Calculated properties

| formula | space group | case | experimental value | functional | remark | result |
|---|---|---|---|---|---|---|
| NaNbO$_{3}$ | Pna2$_{1}$, no. 33 | - | NaNbO3 (Pbcm): band gap 3.48 eV | HSE06@PBE | - | computed bandgap energy 4.4 eV |
| ScGa$_{2}$AlO$_{6}$ | R3, no. 146 | +1.5% (0001) biaxial strain | - | HSEsol | - | computed min. direct gap 5.053 eV |
| GeSn7 | P-43m | -1.6% uniaxial strain along [110] | - | DFT (r2SCAN) | - | mean atomic volume 33 Å³/atom |
| Cs$_{2}$ClBr | R-3m, no. 166 | - | - | DFT (r2SCAN) | without LO-TO splitting | maximum zone-center phonon frequency (no LO-TO splitting) 114 1/cm |
| PtPdSi | P-62m, no. 189 | -1% (0001) biaxial strain | - | DFT-PBE | without LO-TO splitting | maximum zone-center phonon frequency (no LO-TO splitting) 383 1/cm |
| Hf2ZrSnO8 | P1 | +2.4% uniaxial strain along [001], other dimensions held | - | DFT (LDA) | - | computed bandgap energy 3.4 eV |
| InGaN2 | P3m1 | - | - | DFT-PBEsol | - | mean atomic volume 13 Å³/atom |
| PtSi | P63mc | - | - | DFT (LDA) | - | electronic density of states near the Fermi level (within about 0.2 eV) 0.317 states/eV per atom; ⟨v$_{F}$⟩ 9.290 10⁵ m/s; relative energy vs. the Pnma polymorph 419.9 meV per atom |